Within HSE06 ΔSCF on r²SCAN+rVV10 geometries, a surface Al atom (bonded to 3 O, and to Cl of the adsorbate; 0.4 Å above the adsorbate-free surface's top heavy atom) beside reacted BCl3 (split into BCl2 (on Al and O) and Cl (on Al)) on clean α-Al2O3(0001) slab (adsorbed at a surface density of 0.73 × 10¹⁴ per cm²) (remark: its lab check passed, but had no case like this; its calibration, in a metal, may not carry over; other products may be lower) is found to have a core-level Al 2p3/2 binding energy (from the vacuum level of the adsorbate-free surface, calibrated to one measured line) of 79.41 eV.
Within r2SCAN, Mo substituting for Si at the coincidence interface of tetragonal MoSi2(110) with Si-terminated 3C-SiC(111) (substituting on the most open Si site, one antisite atom per 0.71 nm², matched at 4:9 surface cells, rotated by 0.1°, SiC strained by -2% and -2.3%) (remark: not checked against measurements; an idealized interface, with no sites tried inside the SiC) is found to have a segregation energy from a substitutional site in bulk MoSi2 (negative if bound) of -2.78 eV.